Calculated properties

| Formula | Space group | Theory | Remark | Energy of mixing from In5AlNP5 and Ga5AlNP5 in the Cm structure [meV/atom] |
|---|---|---|---|---|
| In4GaAlNP5 | Cm | r2SCAN | doubtful: the cell and its end members may not have kept one structure | 58.34 |